First-principles data

reaction Rh(CH2CHCHCH2)Cp(g) + 5/6 chd(g) → Rh(s) + 3/2 C6H6(g) + CpH(g) + 4/3 H2(g), chd: 1,3-cyclohexadiene / RPBE//rev-vdW-DF2 (remark: this method missed its lab check, putting depositions too far uphill) / electronic reaction energy -0.83 eV / reaction free energy with each gas at 1 bar (200 °C) -2.30 eV / reaction free energy with each gas at 1 bar (300 °C) -2.55 eV / reaction free energy with each gas at 1 bar (400 °C) -2.80 eV
reaction Mo((CH3)3CN)2(N(CH3)2)2(g) + 6 H2(g) → Mo(s) + 2 CH3NCH2(g) + N2(g) + 8 CH4(g) / rev-vdW-DF2 (remark: this method missed its lab check, putting depositions too far uphill) / electronic reaction energy -2.62 eV / reaction free energy with each gas at 1 bar (200 °C) -5.50 eV / reaction free energy with each gas at 1 bar (300 °C) -6.17 eV / reaction free energy with each gas at 1 bar (400 °C) -6.81 eV
reaction Ru(acac)3(g) + 9 O2(g) → Ru(s) + 9 CO2(g) + 6 CO(g) + 21/2 H2(g), acac: acetylacetonate / rev-vdW-DF2 (remark: this method missed its lab check, putting depositions too far uphill) / electronic reaction energy -26.36 eV / reaction free energy with each gas at 1 bar (200 °C) -38.36 eV / reaction free energy with each gas at 1 bar (300 °C) -40.40 eV / reaction free energy with each gas at 1 bar (400 °C) -42.46 eV